Calculated properties

| Compound | Space group | Case | Method | Remark | Surface energy [J/m²] |
|---|---|---|---|---|---|
| GeO4Ra2(001) surface | No. 139 | 13.3 Å thick film | HSE12s | doubtful: it includes the strain energy of another functional's geometry | 0.21 |
| ordered Hf0.5Ti0.5N(010) surface | No. 59 | 6.6 Å thick film | r²SCAN | - | 1.58 |
| FeSbTe(001) surface | No. 14 | 17.6 Å thick film | PET-OMat-S (machine-learned potential) | - | 0.70 |
| IrRh2CoAl4 | R-3m | (11-20) surface, 6.2 Å film | HSE | doubtful: it includes the strain energy of another functional's geometry | 1.80 |
| Ga3AlAs2Sb2 | Cm | (010) surface, 10.5 Å film | r2SCAN+SOC | doubtful: it includes the strain energy of another functional's geometry | 0.58 |
| Cl5Fr2OTa(100) surface | No. 107 | 14.2 Å thick film | PET-MAD-S 1.6 (machine-learned potential) | - | 0.16 |
| Co7Ti5(10-10) surface | No. 164 | 12.4 Å thick film | MEAM (force field) | - | 2.72 |
| Hf2NZn(11-20) surface | No. 166 | 4.8 Å thick film | MACE-MPA-0 (machine-learned potential) | - | 1.77 |
| PuRh3 | Pm-3m | (111) surface, 4.5 Å film | r²SCAN | - | 1.87 |
| CuScSe2(11-20) surface | No. 156 | 11.7 Å thick film | HISS | doubtful: it includes the strain energy of another functional's geometry | 0.58 |
| BaOSb2Sr3(100) surface | No. 107 | 12.4 Å thick film | SevenNet-l3i5 (machine-learned potential) | - | 0.47 |
| H2Ra2Te(101) surface | No. 139 | 12.7 Å thick film | HSEsol | doubtful: it includes the strain energy of another functional's geometry | 0.48 |
| MgLa2Al | P4/mmm | (110) surface, 10.7 Å film | GGA-PBEsol | - | 0.91 |
| Nb4Ta5Zr(101) surface | No. 123 | 9.7 Å thick film | r²SCAN | - | 2.39 |
| BaMg2Si2(100) surface | No. 139 | 9.2 Å thick film | r²SCAN | - | 0.94 |
| Co3Ga2Al2 | R-3m | (0001) surface, 12.8 Å film | HSE | doubtful: it includes the strain energy of another functional's geometry | 1.56 |
| Mg2Se3TeZn2(010) surface | No. 8 | 4.2 Å thick film | r²SCAN | - | 0.36 |
| CoGa4IrSc2(010) surface | No. 38 | 6.1 Å thick film | r²SCAN | - | 1.72 |
| Au6RhZr2(001) surface | No. 12 | 18.7 Å thick film | vdW-DF2 | doubtful: it includes the strain energy of another functional's geometry | 1.06 |
| V11Pt | Immm | (001) surface, 6.2 Å film | HSE | doubtful: it includes the strain energy of another functional's geometry | 3.27 |
| Be3O4Zn(100) surface | No. 121 | 6.0 Å thick film | HSE | - | 3.11 |
| Mo6VW5(001) surface | No. 71 | 6.6 Å thick film | r2SCAN+SOC | doubtful: it includes the strain energy of another functional's geometry | 3.35 |
| CaSb(10-10) surface | No. 194 | 12.3 Å thick film | DFT-LDA | doubtful: the cells may differ in a second way, such as a distortion that only some of them made, so their differences needn't come from the stated change | 0.58 |
| Cl4CuLi3(11-20) surface | No. 160 | 5.7 Å thick film | MACE-MPA-0 (machine-learned potential) | - | 0.17 |